{"formula": "monoclinic AuAl", "sg": "#11", "xc": "MACE-MPA-0 (machine-learned potential)", "remark": "doubtful", "formation energy per atom [eV per atom]": -0.40, "observed": "AuAl (β): formation enthalpy -77.4 kJ/mol"}
{"formula": "orthorhombic AlBSbP", "sg": "#24", "xc": "PBE+D2", "remark": "doubtful: it includes the strain energy of another functional's geometry", "formation energy per atom [eV per atom]": 0.03}